DFT results

When PbSnTe2 in P4/mmm (-1.5% biaxial strain in the (001) plane) is calculated with MS-PBEl, the strain-induced change in total energy is 5.928 meV atom⁻¹ and the direction-averaged in-plane stress σ_ip (positive for tension) is -1.994 GPa.
We ran MACE-MPA-0 (machine-learned potential) on In₂AlSb₃ in I4/mmm, tetragonal (uniaxially strained by +3% along [110]) and found that its strain-induced change in total energy is 6.973 meV atom⁻¹ and its σ (uniaxial, tension positive) is 2.596 GPa.
We ran MACE-MPA-0 (machine-learned potential) on thortveitite-type indium digermanate in C2/m, monoclinic ((100) in-plane biaxial strain of -3.6%) and found that its strain-induced change in total energy is 19.60 meV atom⁻¹ and its direction-averaged in-plane stress σ_ip (positive for tension) is -6.557 GPa.
When Ti₅Ni₃ in P4/mmm, tetragonal ((001) in-plane biaxial strain of -2.4%) is calculated with MEAM (force field), the strain-induced change in total energy is 7.284 meV atom⁻¹ and the direction-averaged in-plane stress σ_ip (positive for tension) is -3.420 GPa.
We ran HSE12 on FeNi₇B₄ in Cmm2, orthorhombic (under +3% shear between [001] and [010]) (remark: doubtful) and found that its strain-induced change in total energy is 2.668 meV atom⁻¹ and its shear stress τ is 3.216 GPa.
When AlB₃As₄ in R3m, rhombohedral (uniaxially strained by +2% along [11̄00]) is calculated with DFT-r2SCAN, the strain-induced change in total energy is 4.249 meV atom⁻¹ and the σ (uniaxial, tension positive) is 4.286 GPa.
When In₅C₃N in P6₃mc, hexagonal ((101̄0) in-plane biaxial strain of +1.5%) is calculated with PET-OMAD-S (machine-learned potential), the strain-induced change in total energy is 4.042 meV atom⁻¹ and the direction-averaged in-plane stress σ_ip (positive for tension) is 2.542 GPa.
When lead ferrotantalate in P4/mmm, tetragonal ((110) in-plane biaxial strain of -2.4%) is calculated with DFT-PBEsol (remark: not the ground state; doubtful), the strain-induced change in total energy is 10.52 meV atom⁻¹ and the direction-averaged in-plane stress σ_ip (positive for tension) is -4.849 GPa.
We ran EAM (force field) on wolfram in Fd3̄m, cubic ((001) in-plane biaxial strain of +0.75%) and found that its strain-induced change in total energy is 4.893 meV atom⁻¹ and its direction-averaged in-plane stress σ_ip (positive for tension) is 6.231 GPa.
When L21-TiNi₂Al (+1.6% equibiaxial strain in (001), other strain components zero) is calculated with MACE-MPA-0 (machine-learned potential), the strain-induced change in total energy is 6.309 meV atom⁻¹ and the direction-averaged in-plane stress σ_ip (positive for tension) is 4.764 GPa.
When Na₂ScTiO₄ in P2/m, monoclinic ((001) in-plane biaxial strain of +0.8%) is calculated with DFT-r2SCAN (remark: doubtful), the strain-induced change in total energy is 1.129 meV atom⁻¹.
When ordered HgSe₀.₇₅Te₀.₂₅ in R3m, rhombohedral ((0001) in-plane biaxial strain of -2%) is calculated with DFT-PBEsol, the strain-induced change in total energy is 6.110 meV atom⁻¹ and the direction-averaged in-plane stress σ_ip (positive for tension) is -1.609 GPa.